Simulation summary

In$_2$MgTe$_4$ [P$\bar{4}$2m]
functional: GGA-PBEsol
remark: doubtful
ε(0): 12.4

ZnRu$_2$W [Fm$\bar{3}$m], pressurized to 10 GPa
functional: HSE06
density of states N(E) averaged over approximately E$_F$ ± 0.2 eV: 0.068 states/eV per atom

ZnAg$_2$ [I4/mmm]
functional: MACE-MPA-0 (machine-learned potential)
lowest q = 0 optical phonon frequency ν$_{opt}$ (minus sign if imaginary): 89.15 cm-1

Mg$_3$Sr$_2$O$_5$ [Immm]
functional: AK13
one-third of the trace of the high-frequency dielectric tensor: 3.198
polarization-averaged long-wavelength refractive index: 1.788

PbSnTl$_2$S$_3$ [Cm]
functional: mBEEF
average electron effective mass: 0.23 m_0

Zr$_2$VSe$_6$ [P$\bar{3}$1m]
functional: HSE06+D3(BJ)
remark: doubtful: the run may have ended in a false, metastable or unconverged electronic or spin state
computed band gap: 0.00 eV

FeCuC5N6O [I4mm], +2.4% biaxial strain in the (001) plane
functional: WC
net magnetization: 0.07 μ_B/atom

Nb5Cr [Cmmm], at 20 GPa
functional: HSE06
density of states N(E) averaged over approximately E$_F$ ± 0.2 eV: 0.876 states/eV per atom

Mo$_2$O$_2$I$_7$Br [P1]
functional: r2SCAN+rVV10
Voigt-Reuss-Hill Poisson ratio ν$_{VRH}$: 0.325

OsThH$_6$ [R$\bar{3}$m]
functional: GGA-PBEsol
average volume per atom: 8.3 A^3/atom

TaNbV3 [Cm], at 9 GPa
functional: GGA-PBEsol
lowest q = 0 optical phonon frequency ν$_{opt}$ (minus sign if imaginary): 141.7 cm-1

NaCl-type MgSe, uniaxial [111] strain of -2.25%
functional: PBEsol+D3
average volume per atom: 20.0 A^3/atom

TiZr2Si2 [P4/mbm], on the lattice of TiTa2Si2
functional: LDA
density of states N(E) averaged over approximately E$_F$ ± 0.2 eV: 0.844 states/eV per atom

MoW$_3$S$_3$Se$_5$ [P3m1], ε$_{biax}$ = -1% in the (0001) plane
functional: MS2
computed minimum direct band gap: 1.026 eV

Pd$_3$V [Pm$\bar{3}$m]
functional: r2SCAN+rVV10
density of states N(E) averaged over approximately E$_F$ ± 0.2 eV: 0.859 states/eV per atom
average electron speed at the Fermi level: 2.916 10⁵ m/s
spin polarisation in the vicinity of the Fermi level: 63.62 %
largest atomic spin magnetic moment: 1.652 μB

Zr3S2Se4 [R3], -2% uniaxial strain along [0001]
functional: rVV10
E$_{strain}$: 1.405 meV atom⁻¹
σ (uniaxial, tension positive): -0.934 GPa